Calculated properties

Calculations on the (11-20) surface of SrCuP (space group P-6m2) (10.1 Å film) with HSE06 yield a computed smallest direct gap of 0.777 eV. Calculations on the (11-20) surface of Fe3Co5 (space group P3m1) (3.7 Å film) with HSE06 yield a net moment of 2.4 μB per atom. With DSH, we obtain for substitutional Al on the Be site (AlBe) in NaBeP (space group P$\bar{6}$m2) (doped with 12.5% aluminum) (remark: doubtful) a net spin moment of the cell of 0.500 μB and a largest spin moment on one atom of 0.020 μB. Calculations on neutral O in an interstitial position ($\mathrm{O_{i}}$) in TaAl$_{2}$ (space group Pnma) (24-atom cell, Ta-rich growth conditions) with LDA (remark: doubtful: it includes the strain energy of another functional's geometry) yield a defect formation energy of -3.0 eV. Calculations on a neutral Eu interstitial in EuGaGe (space group P63/mmc) (36-atom cell, from the pure elements) with r²SCAN yield a defect formation energy of 1.1 eV. Calculations on a (10$\bar{1}$0)-oriented surface of PdAgSn$_{2}$ (space group P$\bar{3}$m1) (10.8 Å thin film) with r²SCAN yield a surface energy of 0.8 J/m². Calculations on substitutional S on the I site (SI) in a sheet of Ca$_{2}$MnI$_{6}$ (1 in every 24 substituted) with PBEsol yield a net spin moment of the cell of 19 μB and a largest spin moment on one atom of 4.500 μB. With r²SCAN, we obtain for Sn$_{2}$CdTeS$_{2}$ (space group Cmcm) a mean distance from Te to its 6 nearest neighbours of 3.060 Å. With r²SCAN, we obtain for the (010) surface of SrWO4 (space group Cmc21) (14.5 Å film) an electron affinity of 4.0 eV. Calculations on TaMoS3Te (space group P2/m) with r2SCAN+SOC yield a computed band gap of 0.0 eV. Calculations on the (101) surface of Hf2MnB2 (space group P4/mbm) (8.7 Å film) with r²SCAN (remark: doubtful) yield a work function of 3.6 eV. Calculations on substitutional S on the N site (SN) in Yb$_{2}$CN$_{2}$O$_{2}$ (space group P$\bar{3}$m1) (1 in every 8 substituted) with r2SCAN+SOC yield a density of states within about 0.4 eV of the Fermi level of 2.604 states/eV per atom. With LDA, we obtain for the (100) surface of Pd8SbP2 (space group C2/m) (10.6 Å film) a work function of 4.9 eV. With TASK, we obtain for substitutional Pb on the In site (PbIn) (site 1 of 2) in ordered In$_{0.75}$Al$_{0.25}$As (space group Amm2) (1 in every 12 substituted) a computed widest gap near the Fermi level of 0.493 eV and a computed gap between filled and empty levels of 0.000 eV. Calculations on Zr$_{3}$MoV$_{2}$Si$_{3}$ (space group Amm2) with PET-OMat-S (machine-learned potential) yield a bulk modulus of 155 GPa. With HSE06, we obtain for Zr$_{2}$PtGa$_{2}$ (space group P4/mbm) a computed band gap of 0.0 eV. Calculations on a neutral Au-site vacancy (VAu) (11-fold site) in Au$_{4}$Ag$_{7}$ (space group P$\bar{6}$m2) (33 atoms per supercell) with PBEsol yield a density of states within about 0.4 eV of the Fermi level of 0.262 states/eV per atom. Calculations on a (001)-oriented surface of Ta$_{3}$Ga$_{2}$N (space group P4$_{1}$32) (7.0 Å thin film) with r2SCAN+rVV10 yield a work function of 4.0 eV. Calculations on a (101)-oriented surface of Ti$_{4}$Rh$_{5}$Al (space group P4/mmm) (5.7 Å thin film) with r²SCAN yield a density of states within about 0.2 eV of the Fermi level of 0.846 states/eV per atom. Calculations on a neutral Au vacancy (next to 8 Au and 4 Cu) in PdAu6Cu (space group P4/mmm) (32-atom cell) with HSE06 yield a density of states within about 0.4 eV of the Fermi level of 0.242 states/eV per atom. With PET-OMAD-S (machine-learned potential), we obtain for CaTiIr$_{2}$Ge (space group I$\bar{4}$m2) an elastic constant C44 of 35.07 GPa, a Poisson's ratio (Hill average) of 0.386, a longitudinal speed of sound in a polycrystal of 4.281 km/s, a transverse speed of sound in a polycrystal of 1.844 km/s and an elastic Debye temperature of 236.1 K. With r2SCAN+SOC, we obtain for substitutional Ag on the Cu site (AgCu) in L21 HfCu$_{2}$Al (1 in every 16 substituted) a density of states within about 0.4 eV of the Fermi level of 0.284 states/eV per atom. Calculations on InGa7 (space group I4/mmm) with LDA (remark: doubtful: it includes the strain energy of another functional's geometry) yield an energy of mixing from In and Ga in the I4/mmm structure of 25.03 meV/atom. Calculations on NbWSSe$_{3}$ (space group Pmn2$_{1}$) with r²SCAN yield a density of states within about 0.4 eV of the Fermi level of 0.390 states/eV per atom.